With r2SCAN, we obtain for tetragonal spinel LiMn2O4 a volumetric mass density of 4.29 g/cm^3 and an E_coh of 4.88 eV per atom. Experimentally, LiMn2O4 (spinel, Fd-3m) has a density of 4.2 g/cm³ (theoretical (X-ray) density). With r2SCAN, we obtain for NiRuSb6 [C2/m] a volumetric mass density of 7.52 g/cm^3, a formation energy with respect to competing phases of -32 meV per atom, an E_coh of 3.49 eV per atom and a density of states at the Fermi level of 0.01 per eV per atom. Calculations on ZrNF [Pmmn] with rev-vdW-DF2 yield a volumetric mass density of 5.28 g/cm^3 and a formation energy with respect to competing phases of 80 meV per atom. Calculations on CaMn2SnS6 [C2/m] with r2SCAN yield a volumetric mass density of 3.40 g/cm^3, a formation energy with respect to competing phases of 55 meV per atom and an E_coh of 4.00 eV per atom.